Calculations on InCuO (space group Cmme) with LDA yield a volume per atom of 16.2 Å3/atom.
With MACE-MPA-0 (machine-learned potential), we obtain for Pb2GaNbO6 (space group P4/mmm, no. 123) ((100) in-plane biaxial strain of -0.5%) an elastic strain energy of 0.600 meV/atom and a direction-averaged in-plane stress σ_ip (positive for tension) of -1.468 GPa.
Calculations on YLuAl4C4 (space group P4/m, no. 83) with PBEsol yield a volume per atom of 14.7 Å3/atom.
Calculations on Sn3GeO8 (space group Cmmm) with PBE yield a ρ of 6.491 g/cm³ and a ⟨d_NN⟩ of 1.996 Å.
With PBEsol, we obtain for InAlN2 (space group P3m1, no. 156) (under 10 GPa) a volume per atom of 12.2 Å3/atom.
With PBE0@PBE, we obtain for Zr3Si3N8 (space group R3) (-1% uniaxial strain along [0001]) a theoretical lowest direct bandgap of 4.475 eV.
Calculations on YGaAlN3 (space group Cm, no. 8) (uniaxial [100] strain of +3%, laterally clamped) with PBE (remark: without LO-TO splitting) yield a top zone-centre optical mode of 654 cm-1.
Calculations on HfRhGe (space group P-62m) (-3% biaxial strain in the (10-10) plane) with PET-OMat-S (machine-learned potential) yield an elastic strain energy of 25.99 meV/atom and a direction-averaged in-plane stress σ_ip (positive for tension) of -8.683 GPa.